Calculated properties

compound & space group & system & theory & remark & result \\
\hline
GaN & - & defect pair of interstitial N and a Fe dopant on a Ga site, total spin moment of 4 μB in the 0 charge state and 3 μB in the -1 charge state & HISS & this method missed its lab check & (−1/0) level relative to the valence band maximum 2.75 eV; (−1/0) level's depth below the conduction band minimum 1.31 eV \\
Ga3AlP4 & P-43m & Zn on Ga's site, an ordered alloy & DD-RSH-CAM + a hydrogenic model with r²SCAN's band mass & this method missed its lab check & (−1/0) level relative to the valence band maximum 0.08 eV; (−1/0) level's depth below the conduction band minimum 2.30 eV \\
CdMg$_{3}$Te$_{4}$ & P$\bar{4}$3m & C dopant on a Mg site, alloy with ordered site occupancies & DD-RSH-CAM & spin-orbit coupling matters here, and is left out & (−2/−1) level relative to the valence band maximum 2.77 eV; (−2/−1) level's depth below the conduction band minimum 0.59 eV; (−3/−2) level relative to the valence band maximum 3.02 eV; (−3/−2) level's depth below the conduction band minimum 0.34 eV \\
inverse spinel O$_{4}$SnZn$_{2}$ & P4$_{1}$22 & Ni dopant on a Sn site & r²SCAN with HSE06 band edges & less sure for a partly filled d or f shell; a lower state may be missing; the carriers may be the host's own; a charge may not be stable; the host's gap may be too narrow; this method missed its lab check & (0/+2) level relative to the valence band maximum 0.38 eV; (0/+2) level's depth below the conduction band minimum 2.89 eV \\
an extra Ti atom in amorphous SiOₓ with x = 1.5 & - & mean over cells' lowest sites & HSE06 on r²SCAN geometries & not checked against measurements; the glass is a bond-switching model; charge or spin leaves the guest in some cells & (+1/+2) level relative to the valence band maximum 1.32 eV; (0/+1) level relative to the valence band maximum 2.09 eV \\
Ir atom dissolved interstitially in amorphous ZrSiO$_{4}$ & - & cell average, taking the minimum-energy configuration from each cell & r2SCAN & not checked against measurements; a learned potential made the glass & (+2/+3) level relative to the valence band maximum 1.30 eV; (+1/+2) level relative to the valence band maximum 1.69 eV; (0/+1) level relative to the valence band maximum 2.94 eV; (−1/0) level relative to the valence band maximum 3.04 eV \\
sinoite (N$_{2}$OSi$_{2}$) & - & Bi dopant on a Si site & DD-RSH-CAM & spin-orbit coupling matters here, and is left out; the host's gap may be too wide; this method missed its lab check & (−4/−3) level relative to the valence band maximum 6.93 eV; (−4/−3) level's depth below the conduction band minimum 1.20 eV \\
cubic O$_{3}$Y$_{2}$ & - & defect pair of a Zr dopant on an Y site and a Ca dopant on an Y site, ground-state configuration in each charge state & HSE06 & not checked against measurements & (0/+1) level relative to the valence band maximum 0.40 eV; ∂(ε(+1/0) − E$_{VBM}$)/∂P -8 meV/GPa; pressure dependence of the (+1/0) level depth below E$_{C}$, d(E$_{C}$ − E$_{T}$)/dP 37 meV/GPa \\
zinc atom replacing sulfur in a free-standing 2H-MoS$_{2}$ monolayer & - & - & HSE06 & such values missed their lab check & (0/+1) level relative to the valence band maximum 0.40 eV; (0/+1) level's depth below the conduction band minimum 1.82 eV; ε(+1/0) − E$_{vac}$ -5.97 eV; (−1/0) level relative to the valence band maximum 1.80 eV; (−1/0) level's depth below the conduction band minimum 0.42 eV; ε(0/-1) − E$_{vac}$ -4.58 eV \\
corundum (Al$_{2}$O$_{3}$) & - & defect pair of a missing O atom and a Ge dopant on an Al site, total spin moment of 0 μB in the +3 charge state and 1 μB in the +2 charge state, with a metastable structure in the +3 charge state & r2SCAN & one charge is never the lowest (negative U); the pair isn't bound at some charges; this method missed its lab check & (+2/+3) level relative to the valence band maximum 1.38 eV; (+2/+3) level's depth below the conduction band minimum 5.77 eV \\
β-Ga2O3 & C2/m & N on O's site next to Zn on Ga's site, in its lowest form at each charge & r2SCAN & the pair may not be bound; its two charges lie on unlike sites or axes; not checked against measurements & (−1/0) level relative to the valence band maximum 1.12 eV; ∂(ε(0/-1) − E$_{VBM}$)/∂P 0 meV/GPa; pressure dependence of the (0/-1) level depth below E$_{C}$, d(E$_{C}$ − E$_{T}$)/dP 45 meV/GPa \\
HfO$_{4}$Zr & P$\bar{1}$ & interstitial Mn atom, alloy with ordered site occupancies & r²SCAN with HSE06 band edges & a lower state may be missing; less sure for a partly filled d or f shell; a charge may not be stable; the carriers may be the host's own; the host's gap may be too narrow & (−2/−1) level relative to the valence band maximum 5.10 eV; (−2/−1) level's depth below the conduction band minimum 0.28 eV \\
As on Se's site in free-standing monolayer 1T-HfSe2 & - & - & HSE06 & depends on the cell's size; one charge is never the lowest in HSE06 (negative U); such values missed their lab check & (0/+1) level relative to the valence band maximum 0.33 eV; (0/+1) level's depth below the conduction band minimum 1.03 eV; ε(+1/0) − E$_{vac}$ -5.81 eV \\
single Ag impurity in organosilicate low-k glass (SiCOH) with one methyl group for each three Si & - & cell average, taking the minimum-energy configuration from each cell & r²SCAN+rVV10 on r²SCAN geometries & not checked against measurements; the glass is a bond-switching model; inside a band & (+1/+2) level relative to the valence band maximum -0.67 eV \\
alpha-quartz O$_{2}$Si & P3$_{2}$21 & defect pair of a Ga dopant on a Si site and a B dopant on a Si site, ground-state configuration in each charge state & DD-r²SCAN & the pair may not be bound; not checked against measurements & (−2/−1) level relative to the valence band maximum 5.53 eV; ∂(ε(-1/-2) − E$_{VBM}$)/∂P -20 meV/GPa; pressure dependence of the (-1/-2) level depth below E$_{C}$, d(E$_{C}$ − E$_{T}$)/dP 149 meV/GPa \\
ceria (CeO2) & Fm-3m & interstitial Ni & r²SCAN with HSE06 band edges & a lower state may be missing; a charge may not be stable; less sure for a partly filled d or f shell; r2SCAN misplaces the host's 4f levels; the host's gap may be too narrow & (0/+1) level relative to the valence band maximum 3.15 eV; (0/+1) level's depth below the conduction band minimum 0.48 eV \\
alpha-quartz GeO$_{2}$ & P3$_{1}$21 & defect pair of a missing O atom and an Al dopant on a Ge site, ground-state configuration in each charge state & DD-r²SCAN & the pair may not be bound; not checked against measurements & (−1/0) level relative to the valence band maximum 4.93 eV; ∂(ε(0/-1) − E$_{VBM}$)/∂P -30 meV/GPa; pressure dependence of the (0/-1) level depth below E$_{C}$, d(E$_{C}$ − E$_{T}$)/dP 77 meV/GPa \\
C & Fd$\bar{3}$m & B-vacancy complex, total spin moment of 2 μB in the -1 charge state and 1 μB in the -2 charge state & HISS & the pair isn't bound at some charges; this method missed its lab check & (−2/−1) level relative to the valence band maximum 4.87 eV; (−2/−1) level's depth below the conduction band minimum 1.15 eV \\
GaP & - & Sb dopant on a Ga site, ground-state configuration in each charge state & DD-r²SCAN & not checked against measurements & (+1/+2) level relative to the valence band maximum 1.03 eV; ∂(ε(+2/+1) − E$_{VBM}$)/∂P 13 meV/GPa; pressure dependence of the (+2/+1) level depth below E$_{C}$, d(E$_{C}$ − E$_{T}$)/dP -31 meV/GPa \\
Al4Sb3As & P-43m & interstitial O, an ordered alloy & HSE06 & a lower state may be missing; spin-orbit coupling matters here, and is left out; a charge may not be stable; this method missed its lab check & (0/+1) level relative to the valence band maximum 0.07 eV; (0/+1) level's depth below the conduction band minimum 1.35 eV \\
YAl3N4 & Cm & Bi on Y's site, an ordered alloy & HSE06 & spin-orbit coupling matters here, and is left out; the host's gap may be too narrow & (+1/+2) level relative to the valence band maximum 1.74 eV; (+1/+2) level's depth below the conduction band minimum 1.99 eV; (0/+1) level relative to the valence band maximum 2.32 eV; (0/+1) level's depth below the conduction band minimum 1.41 eV \\
CN$_{4}$Si$_{2}$ & Aea2 & interstitial W atom & G0W0 from r²SCAN + r²SCAN relaxation energies & a lower state may be missing; spin-orbit coupling matters here, and is left out; less sure for a partly filled d or f shell; an unsure finite-size correction; the host's gap may be too narrow; not converged with the cell's size; not checked against measurements & (+1/+2) level relative to the valence band maximum 1.61 eV \\
rock-salt PbSe & Fm-3m & Au on Pb's site & r²SCAN+rVV10 with HSE06 band edges + a hydrogenic model with r²SCAN's band mass & spin-orbit coupling matters here, and is left out; less sure for a partly filled d or f shell; this method missed its lab check & (−1/0) level relative to the valence band maximum 0.00 eV; (−1/0) level's depth below the conduction band minimum 0.72 eV \\
Ta3N5 & Cmcm & Ir on Ta's site, on the 8f site with 6 N neighbours at a mean 2.09 Å & G0W0 from r²SCAN + r²SCAN relaxation energies & spin-orbit coupling matters here, and is left out; less sure for a partly filled d or f shell; a charge may not be stable; not converged with the cell's size; not checked against measurements & (0/+1) level relative to the valence band maximum 0.74 eV; (−1/0) level relative to the valence band maximum 0.87 eV \\
an extra Sb atom in amorphous sp²-bonded BN & - & mean over cells' lowest sites & HSE06 on r²SCAN geometries & not checked against measurements; the glass is a bond-switching model; the guest binds to a flaw of the glass in some cells & (+1/+2) level relative to the valence band maximum 0.72 eV; (0/+1) level relative to the valence band maximum 1.18 eV \\
MgO & - & defect pair of a N dopant on an O site and a Ga dopant on a Mg site, ground-state configuration in each charge state & r2SCAN & the pair may not be bound; one charge would lose its carrier to a band; not checked against measurements & (+1/+2) level relative to the valence band maximum -0.23 eV; ∂(ε(+2/+1) − E$_{VBM}$)/∂P -18 meV/GPa; pressure dependence of the (+2/+1) level depth below E$_{C}$, d(E$_{C}$ − E$_{T}$)/dP 79 meV/GPa \\
monoclinic HfO2 & P21/c & Ta on Hf's site next to Y on Hf's site, in its lowest form at each charge & HSE06 & its two charges lie on unlike sites or axes; not checked against measurements & (−1/0) level relative to the valence band maximum 4.79 eV; ∂(ε(0/-1) − E$_{VBM}$)/∂P 12 meV/GPa; pressure dependence of the (0/-1) level depth below E$_{C}$, d(E$_{C}$ − E$_{T}$)/dP -12 meV/GPa \\
Sb_Bi in free-standing monolayer BiOCl & - & - & dielectric-dependent range-separated hybrid r²SCAN & the defect holds the carrier little better than the perfect sheet does; no stable state was found at the charge between them; a charge is only barely stable; such values missed their lab check & (−2/0) level relative to the valence band maximum 4.79 eV; (−2/0) level's depth below the conduction band minimum 0.14 eV; ε(0/-2) − E$_{vac}$ -4.02 eV \\
2H-S$_{2}$W & - & interstitial H atom, total spin moment of 0 μB in the +1 charge state and 1 μB in the 0 charge state, with a metastable structure in the +1 charge state & HSE06 & - & (0/+1) level relative to the valence band maximum 0.95 eV; (0/+1) level's depth below the conduction band minimum 0.56 eV \\
Al$_{7}$N$_{8}$Sc & Cm & Pt dopant on an Al site, ordered-alloy cell, site 2a, N coordination number 4, mean interatomic distance to these N atoms 1.91 Å & r²SCAN with HSE06 band edges & spin-orbit coupling matters here, and is left out; less sure for a partly filled d or f shell; a charge may not be stable; an unsure finite-size correction; the carriers may be the host's own; the host's gap may be too narrow & (+2/+3) level relative to the valence band maximum 0.21 eV; (+2/+3) level's depth below the conduction band minimum 5.14 eV \\
AlN & - & Au dopant on an Al site, total spin moment of 3 μB in the +1 charge state and 2 μB in the 0 charge state & HSE06 & - & (0/+1) level relative to the valence band maximum 1.17 eV; (0/+1) level's depth below the conduction band minimum 4.42 eV \\
rhombohedral perovskite AlLaO$_{3}$ & - & Ti dopant on an Al site, total spin moment of 0 μB in the +1 charge state and 1 μB in the 0 charge state & DD-r²SCAN & - & (0/+1) level relative to the valence band maximum 4.40 eV; (0/+1) level's depth below the conduction band minimum 1.85 eV \\